First-principles data

Task: estimate the r2SCAN+U result for CuTiO3 (P21/c).
Answer: cell volume per atom 10.2 Å³/atom

Q: What does r2SCAN give for SrZn2Sb2 (P-3m1)?
A: The magnetic moment is 0.00 μB/atom.